At the HSE06 level, tetragonal MgNiO$_{2}$ in I4$_{1}$/amd (+2% biaxial strain in the (001) plane) (remark: not the ground state) shows a calculated band gap of 3.63 eV. According to PBEsol, tetragonal BeHg$_{3}$S$_{4}$ in I$\bar{4}$2m (+1% biaxial strain in the (001) plane, other dimensions held) has a calculated band gap of 0.40 eV. When GeBi2Te4 (R-3m) is measured, the band gap is 0.18 eV. At the HSE06 level, rhombohedral GeBi$_{2}$Te$_{4}$ in R$\bar{3}$m shows a calculated band gap of 1.03 eV. At the r2SCAN level, Be2Au in Fd-3m (on the lattice of Be2Cu) shows a calculated band gap of 0.00 eV.